Computed values

At the harmonic transition-state theory on optB88-vdW//rev-vdW-DF2 level, CHC* + O* → C2* + OH* on Ru(0001) (remark: the same calculation in rev-vdW-DF2 missed its lab check on barriers) shows a log10 k_fwd (s⁻¹ per site, unit coverages) at 200 °C of -8.1, a log10 k_fwd (s⁻¹ per site, unit coverages) at 300 °C of -4.3, a log10 k_fwd (s⁻¹ per site, unit coverages) at 400 °C of -1.6 and a log10 of the reverse rate coefficient in s⁻¹ per surface site at 300 °C, for unit coverages of the reacting species of 5.9.
According to harmonic transition-state theory on RPBE//rev-vdW-DF2, the reaction HMe-amd* → Me-amd* + H* on Rh(111) (HMe-amd: N,N'-dimethylacetamidine, Me-amd: N,N'-dimethylacetamidinate) has a log10 k_fwd (s⁻¹) at 200 °C of 11.3, a log10 k_fwd (s⁻¹) at 300 °C of 11.9, a log10 k_fwd (s⁻¹) at 400 °C of 12.3, a log10 of the reverse rate coefficient in s⁻¹ per surface site at 300 °C, for unit coverages of the reacting species of 5.9 and a log₁₀ of the surface reaction probability per collision from the gas phase at 300 °C of -6.9.
At the harmonic transition-state theory on optB88-vdW//rev-vdW-DF2 level, the reaction CH3CH2CH2CH3* → CH3CH2CH2CH2* + H* on Si-terminated hexagonal MoSi2(10-11) (remark: the same calculation in rev-vdW-DF2 missed its lab check on barriers) shows a log10 k_fwd (s⁻¹) at 200 °C of -4.4, a log10 k_fwd (s⁻¹) at 300 °C of -1.6, a log10 k_fwd (s⁻¹) at 400 °C of 0.4, a log10 of the reverse rate coefficient in s⁻¹ per surface site at 300 °C, for unit coverages of the reacting species of -2.7 and a log₁₀ of the surface reaction probability per collision from the gas phase at 300 °C of -12.7.
At the harmonic transition-state theory on RPBE//rev-vdW-DF2 level, CH₃OH* → CH₃* + OH* on Mo(110) precovered with 10.7 F atoms/nm² (supercell area of 1.12 nm²) (remark: the layer rearranges into a lower form than its reference; the layer has a lower arrangement that the search missed; counts from the reactant's rearranged layer; the top may be too high, as its layer is in a higher form than the reactant's) shows a log10 k_fwd (s⁻¹) at 200 °C of 2.3, a log10 k_fwd (s⁻¹) at 300 °C of 4.4 and a log10 k_fwd (s⁻¹) at 400 °C of 5.9.
At the harmonic transition-state theory on r2SCAN+rVV10//rev-vdW-DF2 level, the reaction Al(CH3CH(CH2)CH3)* + H* → Al* + CH3CH(CH3)CH3* on Al-terminated γ-TiAl(110) (remark: the same calculation in rev-vdW-DF2 missed its lab check on barriers; the slab's lower magnetic state isn't used) shows a log10 k_fwd (s⁻¹ per site, unit coverages) at 200 °C of -11.2, a log10 k_fwd (s⁻¹ per site, unit coverages) at 300 °C of -6.9, a log10 k_fwd (s⁻¹ per site, unit coverages) at 400 °C of -3.9 and a log10 of the reverse rate coefficient in s⁻¹ per surface site at 300 °C, for unit coverages of the reacting species of 1.6.
According to harmonic transition-state theory on optB88-vdW//rev-vdW-DF2, the elementary step CH* -> C* + H* on the W(110) surface (remark: the same calculation in rev-vdW-DF2 missed its lab check on barriers) has a log10 k_fwd (s⁻¹) at 200 °C of 0.0, a log10 k_fwd (s⁻¹) at 300 °C of 2.3, a log10 k_fwd (s⁻¹) at 400 °C of 4.0 and a log10 of the reverse rate coefficient in s⁻¹ per surface site at 300 °C, for unit coverages of the reacting species of 3.4.
At the harmonic transition-state theory on r2SCAN+rVV10//rev-vdW-DF2 level, the splitting of surface-bound Al(CH₃CH(CH₂)CH₃)2I into the adsorbates Al(CH₃CH(CH₂)CH₃)2 and I on θ-CuAl₂(001) terminated by aluminum (remark: the same calculation in rev-vdW-DF2 missed its lab check on barriers) shows a log10 k_fwd (s⁻¹) at 200 °C of 9.9, a log10 k_fwd (s⁻¹) at 300 °C of 10.4, a log10 k_fwd (s⁻¹) at 400 °C of 10.8, a log10 of the reverse rate coefficient in s⁻¹ per surface site at 300 °C, for unit coverages of the reacting species of 11.1 and a log₁₀ of the surface reaction probability per collision from the gas phase at 300 °C of 0.0.
According to harmonic transition-state theory on optB88-vdW//rev-vdW-DF2, (CH₃)₃CN* → CH₃C(CH₂)(CH₃)N* + H* on the Mo/N-terminated β-Mo₂N(001) surface (remark: the same calculation in rev-vdW-DF2 missed its lab check on barriers) has a log10 k_fwd (s⁻¹) at 200 °C of 4.7, a log10 k_fwd (s⁻¹) at 300 °C of 6.1, a log10 k_fwd (s⁻¹) at 400 °C of 7.1 and a log10 of the reverse rate coefficient in s⁻¹ per surface site at 300 °C, for unit coverages of the reacting species of 5.4.